{"compound": "zinc-blende BeS", "space_group": "F-43m", "system": "As on S's site", "method": "r²SCAN, against HSE06's band edges", "donor level below the CBM [eV]": 3.52, "acceptor energy level E_A measured from the top of the valence band [eV]": 1.70, "depth ΔE of the deepest defect level from the closer of E_c and E_v [eV]": 1.70}
{"compound": "Ba3Sc4O9", "space_group": "R-3m, #166", "system": "Br interstitial (Br(i))", "method": "r²SCAN, against HSE06's band edges", "donor level below the CBM [eV]": 4.16, "acceptor energy level E_A measured from the top of the valence band [eV]": 1.98, "depth ΔE of the deepest defect level from the closer of E_c and E_v [eV]": 1.98}
{"compound": "MgO (magnesium oxide)", "system": "Au substituting for Mg (AuMg)", "method": "r²SCAN, against HSE06's band edges", "donor level below the CBM [eV]": 3.93, "acceptor energy level E_A measured from the top of the valence band [eV]": 3.58, "depth ΔE of the deepest defect level from the closer of E_c and E_v [eV]": 2.96}
{"compound": "Li3PaS4", "space_group": "P2/c, #13", "system": "Zr substituting for Pa (ZrPa)", "method": "r²SCAN, against HSE06's band edges", "donor level below the CBM [eV]": 1.86, "acceptor energy level E_A measured from the top of the valence band [eV]": 0.91, "defect-related photoluminescence (PL) peak energy [eV]": 1.37, "classical capture barrier [eV]": 0.56}
{"compound": "MgBeSn2P4", "space_group": "I-4", "system": "interstitial N", "method": "r²SCAN, against HSE06's band edges", "donor level below the CBM [eV]": 1.59, "acceptor energy level E_A measured from the top of the valence band [eV]": 0.97, "depth ΔE of the deepest defect level from the closer of E_c and E_v [eV]": 0.91}
{"compound": "ordered Ge0.25Si0.75", "space_group": "P-4m2, #115", "system": "H interstitial (H(i))", "method": "r²SCAN, against HSE06's band edges", "donor level below the CBM [eV]": 0.35, "depth ΔE of the deepest defect level from the closer of E_c and E_v [eV]": 0.35, "acceptor energy level E_A measured from the top of the valence band [eV]": 0.58, "formation energy of interstitial H⁺ with the Fermi level at the valence band maximum [eV]": 1.62}
{"compound": "NdIO5", "space_group": "C2/c, #15", "system": "Br substituting for O (BrO)", "method": "r²SCAN, against HSE06's band edges", "remark": "4f levels left out", "donor level below the CBM [eV]": 1.04, "acceptor energy level E_A measured from the top of the valence band [eV]": 2.06, "depth ΔE of the deepest defect level from the closer of E_c and E_v [eV]": 1.04}
{"compound": "MgB9N", "space_group": "R-3m, #166", "system": "Ga interstitial (Ga(i))", "method": "r²SCAN, against HSE06's band edges", "donor level below the CBM [eV]": 0.66, "acceptor energy level E_A measured from the top of the valence band [eV]": 2.22, "depth ΔE of the deepest defect level from the closer of E_c and E_v [eV]": 0.86}
{"compound": "Cu2CdSnSe3S", "space_group": "Cm", "system": "interstitial Ni", "method": "r²SCAN, against HSE06's band edges", "donor level below the CBM [eV]": 0.18, "depth ΔE of the deepest defect level from the closer of E_c and E_v [eV]": 0.18}
{"compound": "Zn3Mo2O9", "space_group": "P21/m", "system": "interstitial Co", "method": "r²SCAN, against HSE06's band edges", "donor level below the CBM [eV]": 0.71, "acceptor energy level E_A measured from the top of the valence band [eV]": 4.14, "depth ΔE of the deepest defect level from the closer of E_c and E_v [eV]": 2.13}
{"compound": "Sr2GaTaO6 (strontium gallium tantalate)", "space_group": "I4/m, #87", "system": "missing O atom (VO)", "method": "r²SCAN, against HSE06's band edges", "donor level below the CBM [eV]": 2.17, "acceptor energy level E_A measured from the top of the valence band [eV]": 4.88, "depth ΔE of the deepest defect level from the closer of E_c and E_v [eV]": 2.17}
{"compound": "α-arsenic telluride", "system": "Li interstitial (Li(i))", "method": "a hydrogen-like model (on r²SCAN+rVV10's band mass)", "remark": "a hydrogen-like estimate", "donor level below the CBM [eV]": 0.00, "depth ΔE of the deepest defect level from the closer of E_c and E_v [eV]": 0.00}
{"compound": "Ga7BN8", "space_group": "Cm", "system": "Zn on Ga's site", "method": "r²SCAN, against HSE06's band edges", "donor level below the CBM [eV]": 2.69, "depth ΔE of the deepest defect level from the closer of E_c and E_v [eV]": 0.71, "acceptor transition level of the dopant relative to the valence-band maximum [eV]": 0.71}
{"compound": "monoclinic zirconia", "system": "Nb substituting for Zr (NbZr)", "method": "r²SCAN, against HSE06's band edges", "donor level below the CBM [eV]": 1.43, "acceptor energy level E_A measured from the top of the valence band [eV]": 4.29, "depth ΔE of the deepest defect level from the closer of E_c and E_v [eV]": 1.43}
{"compound": "HfTiO4", "space_group": "P21212", "system": "interstitial H", "method": "r²SCAN, against HSE06's band edges", "donor level below the CBM [eV]": 0.67, "depth ΔE of the deepest defect level from the closer of E_c and E_v [eV]": 0.67, "H⁺ interstitial formation energy at the top of the valence band (chemical potential from H2 gas) [eV]": -2.38}
{"compound": "Ba3SrTi4O12", "space_group": "I4mm", "system": "Cs on Ba's site", "method": "r²SCAN, against HSE06's band edges", "donor level below the CBM [eV]": 3.06, "acceptor energy level E_A measured from the top of the valence band [eV]": 0.26, "depth ΔE of the deepest defect level from the closer of E_c and E_v [eV]": 0.26}
{"compound": "Cu2CdSnSeS3", "space_group": "Cm, #8", "system": "Mg interstitial (Mg(i))", "method": "r²SCAN, against HSE06's band edges", "donor level below the CBM [eV]": 0.16, "depth ΔE of the deepest defect level from the closer of E_c and E_v [eV]": 0.16}
{"compound": "Sr3MgSi2O8 (tristrontium magnesium disilicate)", "space_group": "C2/c, #15", "system": "Au interstitial (Au(i))", "method": "r²SCAN, against HSE06's band edges", "donor level below the CBM [eV]": 2.60, "depth ΔE of the deepest defect level from the closer of E_c and E_v [eV]": 2.60, "acceptor energy level E_A measured from the top of the valence band [eV]": 3.98}
{"compound": "Cd5ZnO6", "space_group": "C2/m, #12", "system": "Al interstitial (Al(i))", "method": "a hydrogen-like model (on r²SCAN's band mass)", "remark": "a hydrogen-like estimate", "donor level below the CBM [eV]": 0.00, "depth ΔE of the deepest defect level from the closer of E_c and E_v [eV]": 0.04}
{"compound": "CuGaTeSe", "space_group": "I212121", "system": "Ru on Cu's site", "method": "r²SCAN+rVV10, against HSE06's band edges", "donor level below the CBM [eV]": 0.78, "acceptor energy level E_A measured from the top of the valence band [eV]": 1.16, "depth ΔE of the deepest defect level from the closer of E_c and E_v [eV]": 0.45}
{"compound": "15R-ZnS", "space_group": "R3m", "system": "Si on S's site", "method": "r²SCAN, against HSE06's band edges", "donor level below the CBM [eV]": 2.38, "acceptor energy level E_A measured from the top of the valence band [eV]": 1.78, "depth ΔE of the deepest defect level from the closer of E_c and E_v [eV]": 1.64}
{"compound": "ordered ZnSe0.75S0.25", "space_group": "R3m, #160", "system": "F interstitial (F(i))", "method": "r²SCAN, against HSE06's band edges", "donor level below the CBM [eV]": 2.33, "acceptor energy level E_A measured from the top of the valence band [eV]": 0.14, "depth ΔE of the deepest defect level from the closer of E_c and E_v [eV]": 0.14}
{"compound": "ordered Hg0.25Zn0.75Se", "space_group": "Pmn21, #31", "system": "Sn substituting for Se (SnSe)", "method": "r²SCAN+rVV10, against HSE06's band edges", "donor level below the CBM [eV]": 0.29, "acceptor energy level E_A measured from the top of the valence band [eV]": 1.40, "depth ΔE of the deepest defect level from the closer of E_c and E_v [eV]": 0.29}
{"compound": "3C-silicon carbide", "system": "Rh substituting for Si (RhSi)", "method": "r²SCAN, against HSE06's band edges", "donor level below the CBM [eV]": 0.71, "depth ΔE of the deepest defect level from the closer of E_c and E_v [eV]": 0.71}
{"compound": "Bi3Ga5O12", "space_group": "Ia-3d, #230", "system": "Li interstitial (Li(i))", "method": "r²SCAN, against HSE06's band edges", "donor level below the CBM [eV]": 0.85, "acceptor energy level E_A measured from the top of the valence band [eV]": 3.55, "depth ΔE of the deepest defect level from the closer of E_c and E_v [eV]": 0.85}
{"compound": "β-silver metavanadate", "space_group": "Cm, #8", "system": "Ir substituting for vanadium (Ir(V))", "method": "r²SCAN, against HSE06's band edges", "donor level below the CBM [eV]": 1.48, "acceptor energy level E_A measured from the top of the valence band [eV]": 1.91, "depth ΔE of the deepest defect level from the closer of E_c and E_v [eV]": 1.37}
{"compound": "ordered Zr0.75Ti0.25O2", "space_group": "I-42m, #121", "system": "Cu interstitial (Cu(i))", "method": "r²SCAN, against HSE06's band edges", "donor level below the CBM [eV]": 0.89, "depth ΔE of the deepest defect level from the closer of E_c and E_v [eV]": 2.50}
{"compound": "ordered Cd0.5Zn0.5S", "space_group": "P-4m2, #115", "system": "Cu substituting for Cd (CuCd)", "method": "r²SCAN, against HSE06's band edges", "donor level below the CBM [eV]": 2.26, "acceptor energy level E_A measured from the top of the valence band [eV]": 1.14, "depth ΔE of the deepest defect level from the closer of E_c and E_v [eV]": 1.14}
{"compound": "Al2SnO4", "space_group": "Ama2, #40", "system": "Na interstitial (Na(i))", "method": "r²SCAN, against HSE06's band edges", "donor level below the CBM [eV]": 1.25, "depth ΔE of the deepest defect level from the closer of E_c and E_v [eV]": 1.25}
{"compound": "Si2ON2 (disilicon dinitride oxide)", "space_group": "Cmc21, #36", "system": "As interstitial (As(i))", "method": "r²SCAN, against HSE06's band edges", "donor level below the CBM [eV]": 3.29, "acceptor energy level E_A measured from the top of the valence band [eV]": 3.97, "depth ΔE of the deepest defect level from the closer of E_c and E_v [eV]": 3.29}
{"compound": "Na3B5O8S", "space_group": "P21/c, #14", "system": "H interstitial (H(i))", "method": "r²SCAN, against HSE06's band edges", "donor level below the CBM [eV]": 2.90, "depth ΔE of the deepest defect level from the closer of E_c and E_v [eV]": 2.31, "acceptor energy level E_A measured from the top of the valence band [eV]": 2.31, "H⁺ interstitial formation energy at the top of the valence band (chemical potential from H2 gas) [eV]": -0.62}
{"compound": "AlTaO4 (aluminum tantalate)", "space_group": "C2/m, #12", "system": "Li interstitial (Li(i))", "method": "r²SCAN, against HSE06's band edges", "donor level below the CBM [eV]": 0.75, "depth ΔE of the deepest defect level from the closer of E_c and E_v [eV]": 0.75}